Computed values

We ran DFT-PBEsol on a substitutional nickel impurity at the zinc site (next to 4 Au and 4 Rh) in Zn4AuRh3 (Pmmm) (1 in 16) and found that its energy of substitution is 1.18 eV.
We ran rVV10 on a substitutional barium impurity at the cesium site in PdKCsH4 (I-4m2) (1 in 4) and found that its energy of substitution is -0.82 eV.